Calculated properties

[HISS] near-interface In_Hf in an a-HfO2/a-In3GaZn2O8 stack, 2.1 Å from interface 2 in a-HfO2, coordinated by 7 O (remark: one site in one model; involves a charge at which the stack's own anions bond to each other; the same calculation in HSE06 missed its lab check): E(+1/-1) − E_V, with E_V of amorphous In3GaZn2O8 = 1.67 eV